DFT results

Task: estimate the DFT-PBEsol result for the (100) surface plane of V₃C [Pmmn] (6.2 Å thick film).
Answer: N(E) within ~0.2 eV of E_F 1.111 states/eV per atom, spin polarisation of the electronic states near the Fermi level -26.54 % and largest local spin magnetic moment μ_spin 0.653 Bohr magnetons

Task: estimate the DFT (LDA) result for Rh₅LuLaB₄ [Fmm2] (remark: doubtful: it includes the strain energy of another functional's geometry).
Answer: E_form -0.68 eV atom⁻¹